Computed values

According to SOGGA, a neutral Nb vacancy defect (v_Nb) in rhombohedral ZrTi3NbN5 (R3m) (40 atoms per supercell, pure elements as reference) (remark: doubtful: it includes the strain energy of another functional's geometry) has a formation energy of 2.11 eV.
According to GGA-PBEsol, a neutral K interstitial in K2Li2PbO4 (C2/m) (27-atom cell, from the pure elements) has a formation energy of 1.62 eV.
At the SG4 level, a neutral Zr antisite on the Mg site (Zr_Mg) in hexagonal Mg2Zr3Pd3 (P6_3/mcm) (32 atoms per supercell, pure elements as reference) (remark: doubtful: it includes the strain energy of another functional's geometry) shows a formation energy of 0.61 eV.
According to SevenNet-0 (machine-learned potential), a neutral N vacancy defect (v_N) in tetragonal Mn6ZnGeN2 (P4/mmm) (40 atoms per supercell, pure elements as reference) has a formation energy of 1.25 eV.
At the GGA-PBEsol level, a neutral N vacancy defect (v_N) (next to 2 Al and 2 Ga) in monoclinic Ga4Al2N3P3 (P2) (24 atoms per supercell, pure elements as reference) shows a formation energy of 2.41 eV.
At the vdW-DF3-opt2 level, a neutral Ta antisite on the Nb site (Ta_Nb) in tetragonal Ta2NbSb (P4_2/mmc) (32 atoms per supercell, pure elements as reference) (remark: doubtful: it includes the strain energy of another functional's geometry) shows a formation energy of 0.27 eV.
At the r2SCAN+rVV10 level, a neutral C interstitial (C_i) in tetragonal TiNi2Al5 (I4/mmm) (32 atoms per supercell, pure elements as reference) shows a formation energy of 0.57 eV.
According to r²SCAN, a neutral O self-interstitial (O_i) in Engel's salt (KMgH9C2O10) (46 atoms per supercell, pure elements as reference) (remark: doubtful: it includes the strain energy of another functional's geometry) has a formation energy of 2.84 eV.